Computed values

compound, symmetry, functional, inverse range of the dielectric screening [Å⁻¹]
pseudocubic CdIn2Se4, -, a fit to the RPA's screening (on r2SCAN's bands), 1.19
KNaTeO3, R3c, a fit to the RPA's screening (on r2SCAN's bands), 1.32
CaBeSiO4, I-4, a fit to the RPA's screening (on r2SCAN's bands), 1.45
Rb2SnI2Br4, I4/m, a fit to the RPA's screening (on r2SCAN's bands), 1.17
SmCuO2, R-3m, a fit to the RPA's screening (on r2SCAN's bands), 1.29
GeNF, Pca21, a fit to the RPA's screening (on r2SCAN's bands), 1.37
Ca2GaSeBr5, P3m1, a fit to the RPA's screening (on r2SCAN's bands), 1.18
CaCd2As2, P-3m1, a fit to the RPA's screening (on r2SCAN's bands), 1.23
Ba2TiPoO6, R-3, a fit to the RPA's screening (on r2SCAN's bands), 1.38
CaGa2I4, C2/m, a fit to the RPA's screening (on r2SCAN's bands), 1.13
CdCN2, R3m, a fit to the RPA's screening (on r2SCAN's bands), 1.31
InAlSe3, Cmc21, a fit to the RPA's screening (on r2SCAN's bands), 1.19